Computed values

r2SCAN+rVV10 gives SiH$_{4}$ on clean Co(0001) (coverage 1.19 per nm², reacted: split into SiH3 (on Co) and H (on Co), 1 Si-H bond opened) (remark: this method missed its lab check) a reactive chemisorption energy, gas-phase reference (negative = exothermic) of -2.32 eV.
rev-vdW-DF2 gives atomic N adsorbed on Mo(321) (remark: this method missed its lab check) a formation energy (reference species: NH$_{3}$(g), H$_{2}$(g)) of -0.85 eV.
PBEsol ΔSCF on r2SCAN+rVV10 geometries gives a surface Si atom (bonded to 5 O; 2.0 Å below the adsorbate-free surface's top heavy atom) beside reacted CO2 (inserted into a surface Si-O bond) on dried amorphous SiO2, with strained, exposed Si and 1.4 free OH per nm² (coverage 0.69 per nm²) (remark: its lab check passed, but had no case like this; one small patch, and a learned potential made the glass; the surface is metastable, as it has a lower form; other products may be lower) a Si 2p3/2 binding energy (referenced to the vacuum level of the adsorbate-free surface, calibrated to one measured line) of 109.28 eV and a binding energy offset of the silicon 2p3/2 photoemission peak from the substrate's own peak of 0.71 eV.
RPBE + transition-state theory with a kT/h prefactor gives a dangling bond of O3≡Si• type near the SiO$_{2}$/Si$_{0.75}$Ge$_{0.25}$(001) interface (Si$_{0.75}$Ge$_{0.25}$ strained to Si) (3.6 Å into the amorphous SiO2 from interface 2, total charge 0, reaction: Si-F + H2O → Si-OH + HF) (remark: one path at one site in one model; not checked against measurements) a common logarithm of the forward rate coefficient in s⁻¹, with zero-point correction, at 125 °C of -1.0 and a common logarithm of the forward rate coefficient in s⁻¹, with zero-point correction, at 400 °C of 4.9.
r2SCAN ΔSCF on r2SCAN+rVV10 geometries predicts that a surface Ru atom (bonded to H, 6 Al and 4 Ru; level with the adsorbate-free surface's top heavy atom; one of 2 alike) beside reacted SiH4 (split into SiH2 (on Ru) and 2 × H (on Ru)) on bare RuAl(110) (coverage 1.00 per nm²) (remark: its lab check passed, but had no case like this; other products may be lower) has a binding energy offset of the ruthenium 3d5/2 photoemission peak from the substrate's own peak of -0.01 eV, a Ru 3d5/2 initial-state shift vs. the substrate line of 0.12 eV and a relaxation contribution to the Ru 3d5/2 chemical shift with respect to the substrate peak of -0.13 eV.
HSE06 on r2SCAN geometries predicts that an O atom (neighbours Ga at 1.85 Å (which has 4 O), Ga at 1.88 Å (5 O), Ga at 1.93 Å (3 O); 3.13 Å from the defect) at an O vacancy holding one H (charge 0; as H on metal; the missing O was bonded to 3 Ga; nearest metals Ga at 1.8 Å, Ga at 2.2 Å, Ga at 2.2 Å, Ga at 3.0 Å and Ga at 3.2 Å) in amorphous Ga$_{2}$O$_{3}$ (remark: not checked against measurements; a learned potential made the glass; this form is never the stable one in HSE06) has a ¹⁷O a$_{iso}$ of -97.0 MHz, a principal value of A(¹⁷O) with the smallest magnitude of -83.0 MHz, an intermediate-magnitude ¹⁷O A-tensor principal component of -84.0 MHz and a largest-magnitude ¹⁷O A-tensor principal component of -123 MHz.
r2SCAN + one-dimensional multiphonon theory with HSE06 coupling gives Ni on Hf's site in monoclinic HfO2 in P21/c (net spin 1 μB at charge +1 and 2 μB at charge 0) (remark: the same atoms are lower as another defect; the spin is unsure; a lower electronic state was found; the host also self-traps holes; such values missed their lab check badly, and real capture can be far faster) a direct multiphonon-emission cross section for valence-band hole capture at 300 K, q = 0 of 4.3e-16 cm².
r2SCAN + T-matrix and Boltzmann transport predicts that Fe on B's site in BN in F-43m (neutral, 5 unpaired electrons) (remark: this method missed its lab check; leaves out scattering by the defect's spin or reorientation) has a critical defect concentration for a 10% drop in κ$_{L}$ at 300 K of 3.5e+18 cm⁻³ and a critical defect concentration for a 50% drop in κ$_{L}$ at 300 K of 6.6e+19 cm⁻³.